Computed values

r2SCAN run on β-MoB2 [R-3m], (0001) surface, slab: large finished: adsorption energy of H2O by r2SCAN = -0.62 eV, adsorption energy of NH3 by r2SCAN = -0.88 eV, adsorption energy of H2O less that of NH3 by r2SCAN = 0.26 eV
r2SCAN run on Co5Ir2Pd8 [I4/m, #87], (213) surface plane, slab: large finished: adsorption energy of H2O by r2SCAN = -0.50 eV, adsorption energy of NH3 by r2SCAN = -1.12 eV, adsorption energy of H2O less that of NH3 by r2SCAN = 0.62 eV